With GGA-PBE, we obtain for InGaAlSb3 (P3m1) a formation energy per atom of -0.1 eV per atom.
With GGA-PBE, we obtain for SnSiO4 (P21) (+1.5% uniaxial strain along [001]) a cell volume per atom of 19 Å³ per atom.
Calculations on monoclinic SnMoS4 (P21/m, #11) (-0.5% (001) biaxial strain) with PBE+D3(BJ) yield a unit cell dimension a of 5.992 Å, a length of lattice vector b of 3.419 Å, a c of 11.70 Å, a density of 4.809 g/cc, a mean nearest-neighbour distance of 2.476 Å and a shortest Mo nearest-neighbour distance of 2.401 Å.
Calculations on trigonal ZrMoCN (P3m1, #156) with LDA yield a density of electronic states g(E) within roughly 0.2 eV on either side of the Fermi level of 0.751 states/eV per atom and a Fermi-surface average of v_F of 2.879 10⁵ m/s.
With LDA, we obtain for tetragonal ordered CdS0.5Se0.5 (P4/mmm, #123) a formation energy per atom of -0.5 eV per atom.
With PET-OMat-S (machine-learned potential), we obtain for orthorhombic ordered Ta5Ge1.5Si1.5 (Fmm2, #42) (uniaxial strain ∥ [001]: +3%, transverse dimensions constant) a total energy per atom referenced to zero strain of 16.26 meV per atom and a σ (uniaxial, tension positive) of 10.19 GPa.
Calculations on orthorhombic In3PAs2 (Pmm2, #25) with r²SCAN yield a formation energy per atom of -0.4 eV per atom.
With LDA, we obtain for a nanosheet of ZrTaMo2Se8 an electron work function of 5.8 eV.